interstitial H near the interfaces of HfO2 on an interfacial SiO2 layer on Si(001) (2.0 Å into the amorphous HfO2 from interface 3, the second SiO2/HfO2 interface, bound to 1 oxygen atoms in charge +1, to 2 hafnium atoms in charge -1) was studied in HISS (remark: one site in one model; its depth differs with its charge; the same calculation in HSE06 missed its lab check), where its (+1/-1) charge transition level above the Si VBM equals 0.58 eV. interstitial Si near the interface of SiO2 on Si(001) (model 3) (2.3 Å from interface 1 on the a-SiO2 side, q = +2: 2 O + 2 Si neighbours, q = -2: 3 Si neighbours) was studied in HSE06 (remark: one site in one model; one charge is only metastable; its depth differs with its charge; this method missed its lab check), where its (-1/-2) charge transition level above the Si VBM equals 2.27 eV, its distance of the (-1/-2) trap level below EC of Si equals -1.14 eV, its Et − Ev (-1/-2), a-SiO2 equals 5.72 eV and its conduction band minimum of amorphous SiO2 minus the (-1/-2) charge transition level equals 1.76 eV. Within HSE06, interstitial H near the HfO2/Si(001) interface (0.2 Å into the Si from interface 1, the upper (001) face of Si against HfO2, bonded to 1 O at charge +1, bonded to 2 Hf at charge -1) (remark: one site in one model; a metastable level; its rebonding leaves an atom further out short of a bond; its depth differs with its charge; this method missed its lab check) is found to have a (0/-1) charge transition level above the Si VBM of 0.16 eV, a distance of the (0/-1) trap level below EC of Si of 0.97 eV, an Et − Ev (0/-1), a-HfO2 of 2.33 eV and a conduction band minimum of amorphous HfO2 minus the (0/-1) charge transition level of 3.22 eV. Within r²SCAN, a Si monovacancy near the interface between Si4O5N2 and Si(001) (site with 4 bonded Si neighbours, 7.7 Å into Si from interface 1) (remark: one site in one model; one charge is only metastable; a nearby site is lower; a lower state of another sort isn't counted; the same calculation in HSE06 missed its lab check) is found to have a (+2/+1) charge transition level above the Si VBM of -0.32 eV. nitrogen vacancy (V_N) in the vicinity of the Si3N4/Si(111) interface (at a depth of 1.2 Å in amorphous Si3N4 from interface 1, 3-fold coordinated by Si) was studied in r²SCAN (remark: one site in one model; one charge is only metastable; the defect moves or rebonds away from this site; the same calculation in HSE06 missed its lab check), where its (+1/0) charge transition level above the Si VBM equals 1.29 eV. interstitial H near the interface of ZrO2/SiO2 on Si(001) (0.7 Å into the amorphous SiO2 from interface 2, the first interface of SiO2 with ZrO2, bonded to 1 O at charge +1, bonded to 1 Zr at charge -1) was studied in HISS (remark: one site in one model; one charge is only metastable; the H stays a proton, with its electrons on the stack's own atoms; its depth differs with its charge; the same calculation in HSE06 missed its lab check), where its (0/-1) charge transition level above the Si VBM equals -1.25 eV.